First-principles data

Task: estimate the optB88-vdW//rev-vdW-DF2 result for orthorhombic trinickel boride in Pnma (remark: not checked against measurements).
Answer: formation energy from the elements -0.2 eV/atom
As measured, it has a formation enthalpy of -88.9 kJ/mol (orthorhombic, 298 K).